Mn2LiNaO4 (#3) (-3% uniaxial deformation along [001]) was studied in SevenNet-0+D3(BJ) (machine-learned potential), where its strain energy per atom equals 4.124 meV atom⁻¹ and its σ_uniaxial (tensile > 0) equals -4.377 GPa.

4H-zinc(II) sulfide (ε_biax = -0.75% in the (0001) plane) was studied in PBE+D3(BJ), where its strain energy per atom equals 0.855 meV atom⁻¹ and its mean in-plane normal stress in the tension-positive convention equals -0.847 GPa.

beta-lead(IV) oxide (#136) (-0.8% uniaxial deformation along [110]) was studied in PBE, where its strain energy per atom equals 0.627 meV atom⁻¹ and its σ_uniaxial (tensile > 0) equals -1.375 GPa.

vacancy-ordered double perovskite cesium hexachlorostannate(IV) (ε_biax = -2% in the (001) plane) was studied in PET-OMAD-S+D3(BJ) (machine-learned potential), where its strain energy per atom equals 1.998 meV atom⁻¹ and its mean in-plane normal stress in the tension-positive convention equals -0.624 GPa.